First-principles data

Crystal; Symmetry; System; Functional; Remark; Result
B31 NiSi; -; antimony-on-silicon substitution, 1 in 16; MACE-MPA-0 (machine-learned potential); -; energy of substitution 1.3 eV
CSi3; P3m1; (11-20) surface, 6.8 Å film; PBE; doubtful: it includes the strain energy of another functional's geometry; surface energy σ 0.6 J m⁻²